At the HSE06 on r2SCAN geometries level, an O atom (neighbours Zn at 1.93 Å (which has 4 O), Zn at 2.04 Å (5 O), Zn at 2.05 Å (5 O), Zn at 2.14 Å (5 O); 2.7 Å from the defect) at interstitial H (charge -1; as H on metal; nearest metals Zn at 1.6 Å, Zn at 1.8 Å, Zn at 2.7 Å, Zn at 3.0 Å and Ga at 3.1 Å) in amorphous phase of In-Ga-Zn-O with 1:1:4 cation stoichiometry (remark: such values missed their lab check; a learned potential made the glass; usually not the lowest form at this charge) shows a nuclear quadrupole coupling constant C_Q of ¹⁷O of 2.75 MHz and an asymmetry parameter η of the electric field gradient tensor of 0.78.